Calculated properties

PET-OMat-S (machine-learned potential) predicts that orthorhombic TiW₃Si₈ (#71) has a bulk elastic modulus of 195 GPa.

r²SCAN predicts that a two-dimensional crystal of Nb₂InScS₄Se₄ (isotropic in-plane strain of +2%) (remark: doubtful) has a valence band maximum below the vacuum level of 5.80 eV.

optB88-vdW predicts that cubic Ni₂CoMn (#216) has a D(E) averaged from about 0.2 eV below to about 0.2 eV above E_F of 1.559 states/eV per atom, a Fermi velocity averaged over the Fermi surface of 1.411 10⁵ m/s, an electron spin polarization in an energy window around E_F of -52.05 % and a maximum spin magnetic moment on a single atom of 3.125 Bohr magnetons.

PBEsol gives a two-dimensional crystal of BaSiCS (remark: doubtful) a valence band maximum below the vacuum level of 5.02 eV.

PBEsol+D3(BJ) predicts that a sheet of CdZnI4 has an electron affinity (EA) of 3.66 eV.

PBEsol predicts that monoclinic Co₄ZrCaSi₄ (#12) (-2.25% [010] uniaxial strain, lateral dimensions fixed) (remark: doubtful: the average over energy may be far from the value at the Fermi level itself, and can even change the other way) has a D(E) averaged from about 0.2 eV below to about 0.2 eV above E_F of 0.533 states/eV per atom.

PBE predicts that tetragonal ordered Na₀.₅Li₀.₅Cl (#123) (remark: without LO-TO splitting) has a top zone-centre optical mode of 231 cm⁻¹.

PBE predicts that a sheet of GeBiSbTe4 (+1.5% uniaxial strain along a shortest lattice vector) has a valence band maximum below the vacuum level of 5.10 eV.